Calculated properties

At the HSE06 level, substitutional S on the Se site (S_Se) in scandium monoselenide in P-6m2 (substituted fraction x = 1/18) shows a density of electronic states g(E) within roughly 0.4 eV on either side of the Fermi level of 0.873 states/eV per atom. According to rev-vdW-DF2, Sb4SeS2Te3 in Cm has an electron effective mass of 0.19 m0. According to PBEsol+DMFT, HfZr2Co3 in P-3m1 has a calculated VBM–CBM gap of 0.00 eV. According to LDA, a sheet of SiC in R3m (3 layers) has an electron effective mass of 0.44 m0. At the r²SCAN+rVV10 level, FeCoNi3 in I4mm shows a formation energy per atom of -0.02 eV atom⁻¹. At the r²SCAN+rVV10 level, a sheet of HfSn2S2Se4 shows a valence band maximum below the vacuum level of 6.24 eV. According to mBEEF, a neutral Se vacancy (site 2 of 2) in HgZn7S6Se2 in P3m1 (48-atom cell, from the pure elements) (remark: doubtful: it includes the strain energy of another functional's geometry) has an E_f of 3.48 eV. At the HSE06 level, SrCaCl4 in Cmmm shows a cell volume per atom of 31.3 Å^3/atom. According to LDA, A15 triniobium germanide (remark: doubtful: the average over energy may be far from the value at the Fermi level itself, and can even change the other way) has a density of electronic states g(E) within roughly 0.4 eV on either side of the Fermi level of 1.095 states/eV per atom. According to PBEsol+DMFT, TiMnO4 (100) in I-4m2 (3.7-Å-thick slab) has a calculated VBM–CBM gap of 1.50 eV. At the PBEsol+SOC level, TiMnAl2 (110) in P4/mmm (3.9-Å-thick slab) (remark: doubtful: it includes the strain energy of another functional's geometry) shows a surface energy of 1.94 J m⁻². According to vdW-DF-cx, substitutional Au on the Cu site (Au_Cu) in CuAsO4 in I-4 (substituted fraction x = 1/4) (remark: doubtful: it includes the strain energy of another functional's geometry) has a ΔE_sub of 0.74 eV. According to HSE06, MgRhCuSn (110) in F-43m (6.7-Å-thick slab) (remark: doubtful: it includes the strain energy of another functional's geometry) has a surface energy of 1.05 J m⁻². According to OFR2, K2AsOF5 in I4mm has a cell volume per atom of 15.0 Å^3/atom. According to r2SCAN, Sc2Ni6Si (0001) in P-3m1 (15.9-Å-thick slab) has a surface energy of 1.74 J m⁻². At the r2SCAN level, the neutral Al vacancy (V_Al) (site 2 of 2) in In3AlNP3 in R3m (48-atom simulation cell) shows an average outward movement of the atoms coordinating the defect site of -0.649 Å and a largest displacement magnitude among host-lattice atoms of 2.199 Å.